Computed values

Task: estimate the r2SCAN meta-GGA result for L12 scandium trialuminide (Pm3̄m).
Answer: average on-site force constant of Sc 170 N/m and average on-site force constant of Al 105 N/m

Task: estimate the r2SCAN meta-GGA result for lead fluoride sulfate (C2/c).
Answer: average on-site force constant of Pb 86 N/m, average on-site force constant of S 1168 N/m, average on-site force constant of O 334 N/m and average on-site force constant of F 50 N/m

Task: estimate the r2SCAN meta-GGA result for La₂MgIrO₆ (P2₁/c).
Answer: average on-site force constant of La 157 N/m, average on-site force constant of Mg 179 N/m, average on-site force constant of Ir 614 N/m and average on-site force constant of O 173 N/m

Q: What does r2SCAN+rVV10 give for KScTeSe (R3m)?
A: The average on-site force constant of K is 37 N/m, the average on-site force constant of Sc is 98 N/m, the average on-site force constant of Te is 91 N/m and the average on-site force constant of Se is 84 N/m.

Q: What does r2SCAN+U give for Ba₂LaWO₆ (C2/m)?
A: The average on-site force constant of Ba is 85 N/m, the average on-site force constant of La is 218 N/m, the average on-site force constant of W is 487 N/m and the average on-site force constant of O is 149 N/m.

Q: What does r2SCAN+U give for LiMnO(AsO₄) (P1̄)?
A: The average on-site force constant of Li is 45 N/m, the average on-site force constant of Mn is 449 N/m, the average on-site force constant of As is 731 N/m and the average on-site force constant of O is 270 N/m.

Task: estimate the r2SCAN+rVV10 result for caesium magnesium chloride (P6₃/mmc).
Answer: average on-site force constant of Cs 25 N/m, average on-site force constant of Mg 104 N/m and average on-site force constant of Cl 63 N/m

Task: estimate the r2SCAN meta-GGA result for La₄Si₂O₇S₃ (I4₁/amd).
Answer: average on-site force constant of La 159 N/m, average on-site force constant of Si 706 N/m, average on-site force constant of O 275 N/m and average on-site force constant of S 91 N/m

Q: What does r2SCAN+U give for BiFeSbO₆ (P3̄)?
A: The average on-site force constant of Bi is 227 N/m, the average on-site force constant of Fe is 258 N/m, the average on-site force constant of Sb is 542 N/m and the average on-site force constant of O is 193 N/m.

Task: estimate the r2SCAN meta-GGA result for full-Heusler Ni₂MnAl.
Answer: average on-site force constant of Ni 132 N/m, average on-site force constant of Mn 172 N/m and average on-site force constant of Al 144 N/m

Task: estimate the r2SCAN+rVV10 result for NaDySe2 (R-3m).
Answer: average on-site force constant of Na 31 N/m, average on-site force constant of Dy 126 N/m and average on-site force constant of Se 95 N/m

Task: estimate the r2SCAN meta-GGA result for LaPtGe (I4₁md).
Answer: average on-site force constant of La 72 N/m, average on-site force constant of Pt 111 N/m and average on-site force constant of Ge 130 N/m

Task: estimate the r2SCAN+rVV10 result for Zn₂TeSe (I4̄2d).
Answer: average on-site force constant of Zn 94 N/m, average on-site force constant of Te 134 N/m and average on-site force constant of Se 136 N/m

Task: estimate the r2SCAN+U result for CoPtRuO6 (P-31c).
Answer: average on-site force constant of Co 139 N/m, average on-site force constant of Pt 655 N/m, average on-site force constant of Ru 420 N/m and average on-site force constant of O 217 N/m

Q: What does r2SCAN+rVV10 give for In3AsTe3 (Cm)?
A: The average on-site force constant of In is 117 N/m, the average on-site force constant of As is 144 N/m and the average on-site force constant of Te is 94 N/m.

Q: What does r2SCAN meta-GGA give for calcium magnesium diphosphate (P1̄)?
A: The average on-site force constant of Ca is 120 N/m, the average on-site force constant of Mg is 135 N/m, the average on-site force constant of P is 1050 N/m and the average on-site force constant of O is 368 N/m.

Q: What does r2SCAN+U give for manganese(IV) oxide (P4₂/m)?
A: The average on-site force constant of Mn is 461 N/m and the average on-site force constant of O is 258 N/m.

Task: estimate the r2SCAN meta-GGA result for Ba4Ir6O19 (I23).
Answer: average on-site force constant of Ba 90 N/m, average on-site force constant of Ir 642 N/m and average on-site force constant of O 212 N/m

Q: What does r2SCAN meta-GGA give for Ba₂SrSeO₆ (Fm3̄m)?
A: The average on-site force constant of Ba is 86 N/m, the average on-site force constant of Sr is 186 N/m, the average on-site force constant of Se is 630 N/m and the average on-site force constant of O is 191 N/m.

Task: estimate the r2SCAN meta-GGA result for YSc(BO3)2 (R-3).
Answer: average on-site force constant of Y 202 N/m, average on-site force constant of Sc 245 N/m, average on-site force constant of B 614 N/m and average on-site force constant of O 319 N/m

Task: estimate the r2SCAN meta-GGA result for Y5Si3 (P63/mcm).
Answer: average on-site force constant of Y 100 N/m and average on-site force constant of Si 95 N/m

Q: What does r2SCAN meta-GGA give for BaGeV2O8 (P-3)?
A: The average on-site force constant of Ba is 69 N/m, the average on-site force constant of Ge is 402 N/m, the average on-site force constant of V is 817 N/m and the average on-site force constant of O is 264 N/m.

Q: What does r2SCAN+rVV10 give for AgZn2GaTe4 (I-42m)?
A: The average on-site force constant of Ag is 60 N/m, the average on-site force constant of Zn is 82 N/m, the average on-site force constant of Ga is 130 N/m and the average on-site force constant of Te is 124 N/m.

Q: What does r2SCAN+rVV10 give for ZrGeTe4 (Cmc21)?
A: The average on-site force constant of Zr is 167 N/m, the average on-site force constant of Ge is 123 N/m and the average on-site force constant of Te is 101 N/m.

Task: estimate the r2SCAN meta-GGA result for Sr3Ga3Ge2NbO14 (P321).
Answer: average on-site force constant of Sr 107 N/m, average on-site force constant of Ga 354 N/m, average on-site force constant of Ge 606 N/m, average on-site force constant of Nb 451 N/m and average on-site force constant of O 240 N/m

Task: estimate the r2SCAN+U result for SrMoF7 (P21).
Answer: average on-site force constant of Sr 92 N/m, average on-site force constant of Mo 718 N/m and average on-site force constant of F 142 N/m

Q: What does r2SCAN meta-GGA give for cesium trifluoromethanolate (P2₁/c)?
A: The average on-site force constant of Cs is 32 N/m, the average on-site force constant of C is 726 N/m, the average on-site force constant of O is 479 N/m and the average on-site force constant of F is 193 N/m.

Q: What does r2SCAN+U give for CsFeMo₂O₈ (P3̄)?
A: The average on-site force constant of Cs is 28 N/m, the average on-site force constant of Fe is 230 N/m, the average on-site force constant of Mo is 974 N/m and the average on-site force constant of O is 259 N/m.

Task: estimate the r2SCAN+U result for Cr(SO4)F (C2/c).
Answer: average on-site force constant of Cr 387 N/m, average on-site force constant of S 1229 N/m, average on-site force constant of O 390 N/m and average on-site force constant of F 153 N/m

Q: What does r2SCAN+U give for Sr₆UO₈ (Fm3̄m)?
A: The average on-site force constant of Sr is 117 N/m, the average on-site force constant of U is 370 N/m and the average on-site force constant of O is 101 N/m.

Q: What does r2SCAN+rVV10 give for rhenium nitride tetrachloride (I4)?
A: The average on-site force constant of Re is 606 N/m, the average on-site force constant of N is 392 N/m and the average on-site force constant of Cl is 109 N/m.

Q: What does r2SCAN meta-GGA give for La₂YInO₆ (P2₁/c)?
A: The average on-site force constant of La is 178 N/m, the average on-site force constant of Y is 265 N/m, the average on-site force constant of In is 260 N/m and the average on-site force constant of O is 140 N/m.